Computed values

| Compound | Space group | System | Method | Remark | Result |
|---|---|---|---|---|---|
| chalcopyrite CdGeAs2 | - | -1.5% biaxial strain parallel to (110) | PBEsol | - | ΔE vs. the undeformed cell 4.160 meV per atom; half-trace of the in-plane stress tensor (compression negative) -1.733 GPa |
| KYNiCl6 | P312, trigonal | - | r2SCANh | - | maximum local spin moment 1.640 μB |
| InHSe | P-1 | - | r2SCAN+D3(BJ) | - | computed VBM–CBM gap 1.78 eV |
| TaTiCo4Al2 | P4/mmm, tetragonal | - | WC | - | computed VBM–CBM gap 0.00 eV |
| ScHfIn4 | F-43m, cubic | - | PET-OMAD-S (machine-learned potential) | - | isotropic shear modulus μ (Hill approximation) 39.49 GPa; Hill-averaged Young's modulus 102.1 GPa; c11 133.9 GPa; c12 56.23 GPa; c44 39.92 GPa; Poisson's ratio from the Hill-averaged bulk and shear moduli 0.293 |
| Sc8BiSbTe6 | Fmm2 | - | HISS | - | computed VBM–CBM gap 0.00 eV |
| Cu3BrI2 | Imm2, orthorhombic | - | PET-OMat-S (machine-learned potential) | - | formation energy per atom -0.28 eV atom⁻¹ |
| TaPt3 | Fm-3m | - | HISS | - | computed VBM–CBM gap 0.00 eV |
| Ta2TiMoSi4 | Pmm2 | +1% uniaxial strain along [010] | PBEsol | - | near-Fermi-level density of states (DOS, window half-width ≈ 0.2 eV) 0.441 states/eV per atom; ΔE vs. the undeformed cell 0.876 meV per atom; stress along the uniaxial loading direction (positive for tension) 2.087 GPa |
| orthorhombic NaTaO3 | Pnma, orthorhombic | - | PBEsol | without LO-TO splitting | highest Γ-point phonon frequency 937 cm^-1 |
| YAg2Ga2 | I4/mmm, tetragonal | - | r²SCAN | - | c33 128.5 GPa; c44 37.02 GPa; Poisson's ratio from the Hill-averaged bulk and shear moduli 0.349; longitudinal sound velocity vl (polycrystalline) 4.187 km/s; polycrystalline transverse sound velocity 2.014 km/s; elastic-constant Debye temperature TD 250.3 K |
| TbMn4Au | F-43m, cubic | - | PBEsol | not the ground state | computed VBM–CBM gap 0.00 eV |
| TiCuB | P-3m1, trigonal | - | AM05 | - | near-Fermi-level density of states (DOS, window half-width ≈ 0.2 eV) 0.495 states/eV per atom |
| Al7P4Sb3 | R3, rhombohedral | -3% biaxial strain parallel to (11-20) | HSE06 | - | computed VBM–CBM gap 1.44 eV |
| Ti5Pd2NiSi8 | Pm, monoclinic | under biaxial strain of +2% in the (001) plane, other dimensions fixed | PBEsol | - | near-Fermi-level density of states (DOS, window half-width ≈ 0.4 eV) 0.497 states/eV per atom; ΔE vs. the undeformed cell 10.99 meV per atom; half-trace of the in-plane stress tensor (compression negative) 6.179 GPa |
| LiO2I | Cmcm, orthorhombic | - | DD-RSH-CAM | - | computed VBM–CBM gap 2.96 eV |